Computed values

When Os2USi2 in C2/m, monoclinic is calculated with SOGGA, the average DOS within approximately ±0.4 eV of the Fermi level is 1.169 states/eV per atom and the maximum spin magnetic moment on a single atom is 1.381 Bohr magnetons.

We ran OFR2 on a neutral Zr-on-Zn antisite in ZrCo2Zn in P4/mmm (32-atom cell) and found that its average DOS within approximately ±0.4 eV of the Fermi level is 0.402 states/eV per atom.

We ran hybrid DFT (HSE06) on Pt2CoNi3 in Pm, monoclinic and found that its average DOS within approximately ±0.4 eV of the Fermi level is 0.272 states/eV per atom, its spin polarization near EF is -22.76 % and its maximum spin magnetic moment on a single atom is 2.220 Bohr magnetons.

When the point defect Sn_Zn (8-fold site) in Zn4AgAu5 in P4/mmm, tetragonal (1-in-16 replacement) is calculated with vdW-DF2, the average DOS within approximately ±0.4 eV of the Fermi level is 0.272 states/eV per atom.